{"formula": "Ga3Al3As2Sb4", "sg": "Pmm2", "case": "Vac(Al)^{×} center (next to 2 As and 2 Sb), relative to the pure elements, supercell of 24 atoms", "xc": "optPBE-vdW", "remark": "doubtful: it includes the strain energy of another functional's geometry", "defect formation enthalpy ΔHf [eV]": 2.13}
{"formula": "MoNi9Ga2", "sg": "P4/mmm", "case": "Ga(Mo)^{×} center, relative to the pure elements, supercell of 48 atoms", "xc": "r²SCAN", "defect formation enthalpy ΔHf [eV]": -1.08}
{"formula": "In3AlP2As2", "sg": "C2", "case": "In(i)^{×} center, relative to the pure elements, supercell of 32 atoms", "xc": "r2SCAN+D3(BJ)-ATM", "remark": "doubtful", "defect formation enthalpy ΔHf [eV]": 3.99}
{"formula": "YSc4GaN6", "sg": "P2/m", "case": "neutral N vacancy (site 1 of 4), 24-atom cell, from the pure elements", "xc": "PBEsol", "defect formation enthalpy ΔHf [eV]": 2.56}
{"formula": "Ca2Ir3AuGe4", "sg": "P-4m2", "case": "Vac(Ca)^{×} center, relative to the pure elements, supercell of 40 atoms", "xc": "PET-MAD-S 1.6 (machine-learned potential)", "defect formation enthalpy ΔHf [eV]": 3.56}
{"formula": "SnSTe", "sg": "I41md", "case": "Te(Sn)^{×} center, relative to the pure elements, supercell of 24 atoms", "xc": "HSE06", "remark": "doubtful: it includes the strain energy of another functional's geometry", "defect formation enthalpy ΔHf [eV]": 0.79}
{"formula": "Pd13Tl9", "sg": "P-3m1", "case": "Vac(Pd)^{×} center (site 1 of 4), supercell size: 44 atoms, chemical potential limit: Tl-rich", "xc": "PET-OMAD-S (machine-learned potential)", "defect formation enthalpy ΔHf [eV]": 0.75}
{"formula": "In2GaPAs2", "sg": "Pm", "case": "P(As)^{×} center (site 1 of 4), relative to the pure elements, supercell of 24 atoms", "xc": "PET-OMAD-S (machine-learned potential)", "defect formation enthalpy ΔHf [eV]": -0.07}
{"formula": "Ni6AgS8", "sg": "R-3", "case": "Vac(S)^{×} center (next to 1 Ag and 3 Ni), relative to the pure elements, supercell of 30 atoms", "xc": "LDA", "remark": "doubtful: it includes the strain energy of another functional's geometry", "defect formation enthalpy ΔHf [eV]": 1.74}
{"formula": "MgMn2Te4", "sg": "I41/amd", "case": "Mn(Mg)^{×} center, relative to the pure elements, supercell of 28 atoms", "xc": "PET-OMat-S (machine-learned potential)", "defect formation enthalpy ΔHf [eV]": 1.16}
{"formula": "spinel HgCr2Se4", "case": "Vac(Cr)^{×} center, relative to the pure elements, supercell of 28 atoms", "xc": "PET-OMat-S (machine-learned potential)", "defect formation enthalpy ΔHf [eV]": 2.66}
{"formula": "Zr2TiGeO8", "sg": "C222", "case": "Zr(Ti)^{×} center, relative to the pure elements, supercell of 48 atoms", "xc": "LDA", "remark": "doubtful: it includes the strain energy of another functional's geometry", "defect formation enthalpy ΔHf [eV]": -1.26}
{"formula": "SnHfNb2S8", "sg": "P2/m", "case": "Vac(Nb)^{×} center (site 1 of 2), relative to the pure elements, supercell of 24 atoms", "xc": "r2SCAN+D3(BJ)", "remark": "doubtful: the cell, or its vacuum, may be too small for this result", "defect formation enthalpy ΔHf [eV]": 4.85}
{"formula": "Nb5Fe4Si4", "sg": "I4/m", "case": "Vac(Si)^{×} center, relative to the pure elements, supercell of 26 atoms", "xc": "MACE-MPA-0 (machine-learned potential)", "defect formation enthalpy ΔHf [eV]": 3.50}
{"formula": "PdO2F2", "sg": "P-1", "case": "neutral O vacancy (site 1 of 2), 30-atom cell, from the pure elements", "xc": "r2SCAN+rVV10", "defect formation enthalpy ΔHf [eV]": 0.98}
{"formula": "Na2B2Se7", "sg": "P-1", "case": "O(i)^{×} center, relative to the pure elements, supercell of 44 atoms", "xc": "PBEsol", "defect formation enthalpy ΔHf [eV]": -1.45}
{"formula": "Cd3Hg3S5Te", "sg": "P3m1", "case": "neutral Te interstitial, 36-atom cell, from the pure elements", "xc": "PBEsol", "defect formation enthalpy ΔHf [eV]": 1.55}
{"formula": "Cs2HgClBr3", "sg": "Immm", "case": "neutral Cs vacancy, 35-atom cell, from the pure elements", "xc": "r2SCAN+SOC", "remark": "doubtful: it includes the strain energy of another functional's geometry", "defect formation enthalpy ΔHf [eV]": 4.91}
{"formula": "ZrIr5P", "sg": "P4/mmm", "case": "Ir(Zr)^{×} center, relative to the pure elements, supercell of 28 atoms", "xc": "HSE06", "remark": "doubtful: it includes the strain energy of another functional's geometry", "defect formation enthalpy ΔHf [eV]": 5.07}
{"formula": "Sr3CaO4", "sg": "Pm-3m", "case": "Vac(O)^{×} center (next to 2 Ca and 4 Sr), relative to the pure elements, supercell of 32 atoms", "xc": "SevenNet-l3i5+D3(BJ) (machine-learned potential)", "defect formation enthalpy ΔHf [eV]": 7.02}
{"formula": "In4Al3Sb7", "sg": "Cm", "case": "O(i)^{×} center, relative to the pure elements, supercell of 42 atoms", "xc": "SCAN+rVV10", "remark": "doubtful: it includes the strain energy of another functional's geometry", "defect formation enthalpy ΔHf [eV]": -2.47}
{"formula": "MgCdZnSe3", "sg": "Cm", "case": "Vac(Se)^{×} center (next to 2 Cd, 1 Mg and 1 Zn), relative to the pure elements, supercell of 36 atoms", "xc": "SCAN", "remark": "doubtful: it includes the strain energy of another functional's geometry", "defect formation enthalpy ΔHf [eV]": 3.12}
{"formula": "Rb2Li4SbBi", "sg": "Pmm2", "case": "Vac(Rb)^{×} center (site 2 of 2), relative to the pure elements, supercell of 32 atoms", "xc": "PBEsol", "remark": "doubtful", "defect formation enthalpy ΔHf [eV]": 1.70}
{"formula": "Ta2PtAl3", "sg": "R-3m", "case": "N(i)^{×} center, relative to the pure elements, supercell of 24 atoms", "xc": "r2SCAN+D3(BJ)-ATM", "defect formation enthalpy ΔHf [eV]": 0.45}
{"formula": "Sc8As3PTe3", "sg": "R-3m", "case": "As(Te)^{×} center, relative to the pure elements, supercell of 30 atoms", "xc": "HSE06", "remark": "doubtful: it includes the strain energy of another functional's geometry", "defect formation enthalpy ΔHf [eV]": -0.31}
{"formula": "RhNiCu2", "sg": "R-3m", "case": "Vac(Ni)^{×} center, relative to the pure elements, supercell of 36 atoms", "xc": "r²SCAN", "remark": "doubtful", "defect formation enthalpy ΔHf [eV]": 1.54}
{"formula": "CsPb2F5", "sg": "I4/mmm", "case": "neutral O interstitial, 32-atom cell, from the pure elements", "xc": "PBEsol", "defect formation enthalpy ΔHf [eV]": 1.16}
{"formula": "CsSc3Cu2Te6", "sg": "C2/m", "case": "Vac(Sc)^{×} center (6-fold site), relative to the pure elements, supercell of 36 atoms", "xc": "HSE06", "remark": "doubtful: it includes the strain energy of another functional's geometry", "defect formation enthalpy ΔHf [eV]": 5.87}
{"formula": "CaCo5Zn7", "sg": "C2", "case": "Vac(Zn)^{×} center (next to 1 Ca, 6 Co and 7 Zn), relative to the pure elements, supercell of 26 atoms", "xc": "HSE06", "remark": "doubtful: it includes the strain energy of another functional's geometry", "defect formation enthalpy ΔHf [eV]": 0.96}
{"formula": "ScZr3Sn2", "sg": "P-4m2", "case": "C(i)^{×} center, relative to the pure elements, supercell of 24 atoms", "xc": "r2SCAN+SOC", "defect formation enthalpy ΔHf [eV]": -0.99}
{"formula": "NbW4S10", "sg": "Cm", "case": "neutral S vacancy (site 3 of 10), 30-atom cell, from the pure elements", "xc": "rVV10", "defect formation enthalpy ΔHf [eV]": 3.17}
{"formula": "SiAsS", "case": "As(S)^{×} center in a sheet, relative to the pure elements, supercell of 36 atoms", "xc": "MACE-MPA-0 (machine-learned potential)", "defect formation enthalpy ΔHf [eV]": 1.56}